crystal; space group; system; method; adsorption energy of OH by a learned potential, which relaxed the structure [eV]
Hf₃Te₂; I4/mmm, no. 139; (001) surface plane; learned potential, on a structure that it relaxed and DFT didn't; 0.69